transition-state theory on rev-vdW-DF2//r2SCAN+rVV10 predicts that the reaction O-H* + Hf(NEtMe)4 → O-Hf(NEtMe)3* + HNEtMe (Hf(NEtMe)4 = tetrakis(ethylmethylamido)hafnium) at a full inhibitor layer of ethanol (bound by EtOH + OH* → C2H5O* + H2O; 5.9 per nm²), less one molecule per cell, on amorphous HfO2 surface bearing 6.7 OH groups per nm² (cell footprint 1.19 nm², gas pressure set to 10 Pa) (remark: not checked against measurements; crowded by its periodic images; one patch of a glass that a learned potential made; with estimated vibrations) has a log10 of net reaction events per site per second at 150 °C, disregarding competing reactions of -27.2, a log10 of net reaction events per site per second at 250 °C, disregarding competing reactions of -23.4 and a log10 of net reaction events per site per second at 350 °C, disregarding competing reactions of -20.8.